Computed values

the intermediate in the aqueous cleavage of the Nb-O bond of NbO(OH)2-ONbO(OH)2 (a cluster model of Nb2O5) by HF with H3O⁺ (3 further explicit waters, etchant at 1 mol/L, its parts already together, a path on which the metal first binds the new group; at this point: with the bond whole and a new group other than water on the metal) was studied in ωB97M-V/SMD//B3LYP-D4, where its Nb–O(leaving group) Wiberg bond index equals 0.51, its charge of the central Nb in Knizia's intrinsic atomic orbital scheme equals 1.90 e, its net atomic charge of the leaving O from IAO population analysis equals -0.81 e and its new-bond Nb–F Wiberg index equals 0.67.
Within ωB97M-V/SMD//B3LYP-D4, the transition state in the aqueous cleavage of the Nb-O bond of NbO(OH)2-ONbO(OH)2 (a cluster model of Nb2O5) by water (3 further explicit waters, in pure water, hydrolysis; at this point: Nb-O breaks) is found to have a Nb–O(leaving group) Wiberg bond index of 0.07, a charge of the central Nb in Knizia's intrinsic atomic orbital scheme of 1.89 e and a net atomic charge of the leaving O from IAO population analysis of -0.81 e.
Within ωB97M-V/SMD//B3LYP-D4, the TS2 structure on the Nb–O cleavage pathway of NbO(OH)₂-ONbO(OH)₂ (a molecular model of Nb₂O₅) reacting with HCl in water (3 further explicit waters, etchant at 1 mol/L, its parts already together, a path on which the metal first binds the new group; at this point: 2 H transfers) is found to have a Nb–O(leaving group) Wiberg bond index of 0.76, a charge of the central Nb in Knizia's intrinsic atomic orbital scheme of 1.78 e and a net atomic charge of the leaving O from IAO population analysis of -0.82 e.